DFT results

We ran r²SCAN+rVV10 on LiBeP [P4/nmm, No. 129] and found that its calculated density is 2.01 g/cm³, its decomposition energy (negative if stable) is -127 meV/atom and its crystal binding energy relative to isolated atoms is 3.68 eV per atom. Measurements on LiBeP (P4/nmm) find a density of 1.98 g/cm³ (anti-PbFCl type).
When Na2Li3AuS3 [Aem2] is calculated with r²SCAN, the calculated density is 3.65 g/cm³, the decomposition energy (negative if stable) is 38 meV/atom and the crystal binding energy relative to isolated atoms is 3.33 eV per atom.
We ran PBE on K3BeAlS4 [C2] and found that its calculated density is 2.09 g/cm³, its decomposition energy (negative if stable) is 15 meV/atom and its crystal binding energy relative to isolated atoms is 3.67 eV per atom.
We ran r²SCAN on Ar4CsKTe [R3m, No. 160] and found that its calculated density is 2.20 g/cm³, its decomposition energy (negative if stable) is 78 meV/atom and its crystal binding energy relative to isolated atoms is 1.02 eV per atom.
We ran r²SCAN on La2Pt2Al [P4/mbm, No. 127] and found that its calculated density is 9.70 g/cm³, its decomposition energy (negative if stable) is 124 meV/atom, its crystal binding energy relative to isolated atoms is 5.62 eV per atom and its DOS at the Fermi level is 0.68 per eV per atom.
We ran r²SCAN+rVV10 on SrHgSe2 [Pnma, No. 62] and found that its calculated density is 6.50 g/cm³, its decomposition energy (negative if stable) is 45 meV/atom and its crystal binding energy relative to isolated atoms is 3.30 eV per atom.
We ran r²SCAN on Ba8(O2)9 [Fmmm, No. 69] and found that its calculated density is 5.45 g/cm³, its decomposition energy (negative if stable) is 39 meV/atom and its crystal binding energy relative to isolated atoms is 4.48 eV per atom.
We ran r²SCAN on Ni3In2 [P63/mmc] and found that its calculated density is 8.93 g/cm³, its decomposition energy (negative if stable) is 27 meV/atom, its crystal binding energy relative to isolated atoms is 3.90 eV per atom and its DOS at the Fermi level is 0.44 per eV per atom.